Q: What does r2SCAN meta-GGA give for KPt4Ge in P-6m2?
A: The electric field gradient Vzz at the K site is 0.76 10²¹ V/m², the field-gradient asymmetry (Vxx − Vyy)/Vzz at the K nucleus is 0.00, the ³⁹K NQR frequency is 0.55 MHz and the ³⁹K quadrupolar coupling constant is 1.11 MHz.

Task: estimate the r2SCAN meta-GGA result for K2CaGe2Te2O12 in P-3.
Answer: electric field gradient Vzz at the K site -6.61 10²¹ V/m², field-gradient asymmetry (Vxx − Vyy)/Vzz at the K nucleus 0.00, ³⁹K NQR frequency 4.82 MHz and ³⁹K quadrupolar coupling constant 9.64 MHz